gas-phase dissociative ionization e⁻ + Cu(vtms) → Cu + SiMe3(vinyl)⁺ + 2 e⁻, vtms: vinyltrimethylsilane
functional: B2GP-PLYP-D3(BJ)//ωB97X-D3(BJ)
remark: not checked against measurements
thermodynamic threshold energy at 0 K: 9.56 eV

Rh [Fm-3m], Sc on a lattice site (Sc(Rh))
functional: PBEsol + defect scattering theory
dilute-limit defect resistivity per at.%: 2.82 μΩ cm per at.%